Calculated properties

Task: estimate the DFT (PBEsol) result for C54 TiSi₂ (under an applied pressure of 8 GPa).
Answer: mean density of states in a window of roughly ±0.2 eV centred on EF 0.351 states/eV per atom

Task: estimate the DFT (PBE) result for Ti₄AlSiC₂ (Pm, no. 6) (under an applied pressure of 10 GPa).
Answer: mean density of states in a window of roughly ±0.2 eV centred on EF 0.405 states/eV per atom

Task: estimate the DFT (PBE) result for rock salt LaTe.
Answer: mean density of states in a window of roughly ±0.2 eV centred on EF 0.737 states/eV per atom

Q: What does DFT (PBE) give for FeMnSSe (R3m) (+2.4% biaxial strain in the (10-10) plane) (remark: doubtful)?
A: The mean density of states in a window of roughly ±0.2 eV centred on EF is 0.462 states/eV per atom and the spin polarisation in the vicinity of the Fermi level is 60.77 %.

Q: What does DFT-LDA give for Hf₅C₃Sn₂ (C2/m, no. 12) (under an applied pressure of 3 GPa)?
A: The mean density of states in a window of roughly ±0.2 eV centred on EF is 0.247 states/eV per atom.

Task: estimate the DFT-LDA result for L12 VPd₃.
Answer: mean density of states in a window of roughly ±0.2 eV centred on EF 1.132 states/eV per atom, ⟨vF⟩ 2.278 10⁵ m/s, spin polarisation in the vicinity of the Fermi level 90.62 % and max. atomic spin moment ms 1.344 μB

Task: estimate the DFT (PBEsol) result for CuIn₂ (P3̄m1, no. 164) (under an applied pressure of 4 GPa).
Answer: mean density of states in a window of roughly ±0.2 eV centred on EF 0.310 states/eV per atom and ⟨vF⟩ 11.32 10⁵ m/s

Task: estimate the optB88-vdW result for GeScInSe₄ (I4̄m2, no. 119) (uniaxially strained by -3% along [001], zero transverse strain).
Answer: mean density of states in a window of roughly ±0.2 eV centred on EF 0.194 states/eV per atom